Computed values

## ZrWTeO8 (P2, no. 3)
DFT-HSE06 results
calculated bandgap energy: 3.59 eV

## AcMgFe7Sc15S32 (R3m, no. 160)
DFT-HSE06 results
calculated bandgap energy: 1.98 eV